Simulation summary

crystal  symmetry  theory  result
Sr3NiPtO6  R-3c  HSE06 hybrid DFT  calculated Eg (direct) 4.32 eV; calculated energy gap including spin-orbit interaction 4.07 eV
C7H2Ag2O6  C2/c  HSE06 hybrid DFT  calculated Eg (direct) 3.22 eV; calculated energy gap including spin-orbit interaction 3.05 eV
RbY(SeO3)Cl2  P-1  HSE06 hybrid DFT  calculated Eg (direct) 6.03 eV; calculated energy gap including spin-orbit interaction 5.93 eV
C4H12FeN10S4  P-1  r2SCAN+rVV10  calculated Eg (direct) 2.07 eV
C7H10O6  P21  HSE06 hybrid DFT  calculated Eg (direct) 6.37 eV; calculated energy gap including spin-orbit interaction 6.29 eV
C4H5CoN9  P21/c  HSE06 hybrid DFT  calculated Eg (direct) 3.11 eV
RbCeZnSe3  Cmcm  HSE06 hybrid DFT  calculated Eg (direct) 3.06 eV
C14H14CdCl2N2O  P-1  HSE06 hybrid DFT  calculated Eg (direct) 2.77 eV; calculated energy gap including spin-orbit interaction 2.73 eV
K6GeBr8  R-3  HSE06 hybrid DFT  calculated Eg (direct) 4.59 eV; calculated energy gap including spin-orbit interaction 4.46 eV
Li2ZnRhF8  Cmmm  HSE06 hybrid DFT  calculated Eg (direct) 2.17 eV
K6EuI8  Fm-3m  HSE06 hybrid DFT  calculated Eg (direct) 3.62 eV; calculated energy gap including spin-orbit interaction 3.29 eV
Ag2H2F5  C2/m  HSE06 hybrid DFT  calculated Eg (direct) 0.74 eV